| compound | symmetry | case | method | remark | formation energy [eV] |
|---|---|---|---|---|---|
| AgMnSnSe4 | #74 | V_{Se}⁰ (next to 1 Ag, 1 Mn and 2 Sn), 28-atom supercell, referenced to the pure elements | HSE06 | doubtful: it includes the strain energy of another functional's geometry | 1.16 |